Simulation summary

Crystal & Symmetry & Case & Functional & Result \\
\hline
Y-Ag-Cu compound Y$_{3}$AgCu$_{2}$ & P4/mmm, no. 123 & (110)-oriented surface, 4.9 Å slab & DFT (r2SCAN) & average nearest-neighbor distance 2.781 Å; vertical distance between the film's topmost and bottommost nuclei 2.587 Å; shortest nearest-neighbor distance 2.749 Å \\
YScPt & P-62m & (10-10) surface, 18.3 Å film & DFT (r2SCAN) & average nearest-neighbor distance 2.760 Å; vertical distance between the film's topmost and bottommost nuclei 17.22 Å; shortest nearest-neighbor distance 2.527 Å \\
Fe$_{9}$Ge (iron germanide) & C2/m, no. 12 & (010)-oriented surface, 6.0 Å slab & DFT (r2SCAN) & average nearest-neighbor distance 2.447 Å; vertical distance between the film's topmost and bottommost nuclei 4.335 Å; shortest nearest-neighbor distance 2.416 Å \\
In3Ga2P2As3 & Cm & (010) surface, 4.1 Å film & hybrid DFT (HSE06) & average nearest-neighbor distance 2.420 Å; vertical distance between the film's topmost and bottommost nuclei 3.113 Å; shortest nearest-neighbor distance 2.290 Å \\
Sc$_{4}$CS$_{3}$ & I4/mmm, no. 139 & (100)-oriented surface, 7.6 Å slab & DFT (r2SCAN) & average nearest-neighbor distance 2.378 Å; vertical distance between the film's topmost and bottommost nuclei 5.497 Å; shortest nearest-neighbor distance 2.193 Å \\
Ir-Ni compound Ir$_{4}$Ni$_{5}$ & I4/mmm, no. 139 & (110)-oriented surface, 5.5 Å slab & DFT (r2SCAN) & average nearest-neighbor distance 2.526 Å; vertical distance between the film's topmost and bottommost nuclei 3.530 Å; shortest nearest-neighbor distance 2.524 Å \\
BaIr2B2 & I4/mmm & (101) surface, 11.1 Å film & DFT (r2SCAN) & average nearest-neighbor distance 2.252 Å; vertical distance between the film's topmost and bottommost nuclei 9.881 Å; shortest nearest-neighbor distance 1.985 Å \\
Zr-Au-In compound ZrAuIn & F$\bar{4}$3m, no. 216 & (110)-oriented surface, 15.9 Å slab & DFT (r2SCAN) & average nearest-neighbor distance 2.774 Å; vertical distance between the film's topmost and bottommost nuclei 13.73 Å; shortest nearest-neighbor distance 2.739 Å \\
GaAl$_{3}$N$_{2}$P$_{2}$ & Cm, no. 8 & (010)-oriented surface, 6.9 Å slab & DFT (r2SCAN) & average nearest-neighbor distance 1.966 Å; vertical distance between the film's topmost and bottommost nuclei 6.335 Å; shortest nearest-neighbor distance 1.800 Å \\
Tl$_{2}$ZrBr$_{6}$ (thallium zirconium bromide) & R$\bar{3}$, no. 148 & 2D sheet, 1-layer & r²SCAN+rVV10 & average nearest-neighbor distance 2.779 Å; vertical height h between the lowest and highest atoms 3.037 Å; cell parameter a 7.464 Å \\
MgBeZn$_{2}$Te$_{4}$ (magnesium beryllium zinc telluride) & P3m1, no. 156 & (11$\bar{2}$0)-oriented surface, 6.4 Å slab & hybrid DFT (HSE06) & average nearest-neighbor distance 2.548 Å; vertical distance between the film's topmost and bottommost nuclei 4.951 Å; shortest nearest-neighbor distance 2.364 Å \\
Ag-Zn-Sn compound Ag$_{2}$Zn$_{2}$Sn & P4/mbm, no. 127 & (100)-oriented surface, 7.8 Å slab & DFT (PBEsol) & average nearest-neighbor distance 2.693 Å; vertical distance between the film's topmost and bottommost nuclei 6.370 Å; shortest nearest-neighbor distance 2.595 Å \\